Computed values

## sublimation 1/2 Hf2(C6H15NSi)2(NMe2)4(s) → HfC10H27N3Si(g) (C6H15NSi has SMILES CC(C)(C)[Si](C)(C)[N-2]), P21/c phase, molecular solid, 2 formula units in each primitive cell
r²SCAN+rVV10//rev-vdW-DF2 results
remark: the same calculation in rev-vdW-DF2 missed its lab check on differences between like compounds
enthalpy change on sublimation at 298 K: 363.0 kJ mol⁻¹

## stannic oxide (space group P42/mnm), rutile-type, pulled along [001] with all other stress components at zero
r²SCAN results
remark: past the first instability in r2SCAN
length of the most stretched Sn–O bond at 22.5% tensile strain: 2.301 Å
length of the most stretched Sn–O bond at 25% tensile strain: 2.332 Å
length of the most stretched Sn–O bond at 27.5% tensile strain: 2.363 Å
length of the most stretched Sn–O bond at 30% tensile strain: 2.395 Å
length of the most stretched Sn–O bond at 32.5% tensile strain: 2.428 Å
length of the most stretched Sn–O bond at 35% tensile strain: 2.461 Å

## rearranged form of α-cristobalite SiO2(101) with NH2, after adsorbing 3.7 HCl per nm², removal of one surface atom as H2O(g), 1.63 nm² cell
HSE06//r²SCAN+rVV10 results
remark: not checked against measurements; an upper bound; the surface is metastable, as it has a lower form
ΔE_removal at the most favorable site found, with any ligands drawn from the surface: 5.09 eV

## amorphous Ga-Zn oxide (Ga:Zn = 5:1), O atom (of a hydroxyl; neighbours Ga at 1.90 Å (which has 4 O), Ga at 2.04 Å (5 O); H at 0.982 Å; 0.98 Å from the defect) at interstitial H (charge +1; as a hydroxyl; nearest metals Ga at 2.3 Å, Ga at 2.4 Å, Ga at 2.6 Å, Zn at 2.6 Å and Ga at 3.1 Å)
HSE06 ΔSCF on r²SCAN geometries results
remark: a learned potential made the glass; without the cell's charged background, about 0.2 eV higher per unit of positive charge
O 1s binding energy relative to the average for oxygen in the defect-free film: 1.60 eV

## rhombohedral lanthanum aluminum oxide, Si_{O} center, best-case growth conditions for incorporation, μ_Si = -0.15 eV and μ_O = -5.33 eV with the elemental standard states as zero
r²SCAN with HSE06 band edges results
remark: not checked against measurements
defect formation energy of the +3 charge state for EF at the valence band edge: -2.93 eV
defect formation energy of the +2 charge state for EF at the valence band edge: 0.36 eV
defect formation energy of the +1 charge state for EF at the valence band edge: 4.00 eV
defect formation energy of the 0 charge state for EF at the valence band edge: 7.57 eV
defect formation energy of the -1 charge state for EF at the valence band edge: 11.62 eV

## 4H-silicon carbide, N_{i}–Ti_{Si} complex, most stable configuration of each charge state
DD-r²SCAN results
remark: not checked against measurements
minimum principal component of the elastic dipole tensor, charge state -1, Fermi level at the valence band maximum (positive for expansion): 11.8 eV
median eigenvalue of Pij for q = -1 and EF = Ev (positive = lattice expansion): 19.0 eV
largest principal elastic dipole component, q = -1, Fermi level referenced to and set at the VBM (positive sign for lattice dilation): 42.8 eV

## diffusion of the pair of substitutional P and a vacancy on Si sites along the (113) twin boundary in C54 TiSi2, cell setting with a < b < c
PBEsol results
remark: not checked against measurements
point-defect segregation energy from bulk TiSi2 (negative if exothermic): -1.94 eV

## ordered Ga0.875Al0.125As (space group F-43m), C_{i} center, ordered compound, μi set to the pure elements
HSE06 results
remark: a lower state may be missing; not checked against measurements
energy of defect formation with the Fermi level at the gap centre: 4.87 eV
equilibrium charge state for a mid-gap Fermi level: 0.00 e
defect formation energy of the +1 charge state for EF at the valence band edge: 4.58 eV
defect formation energy of the 0 charge state for EF at the valence band edge: 4.87 eV
defect formation energy of the -1 charge state for EF at the valence band edge: 5.87 eV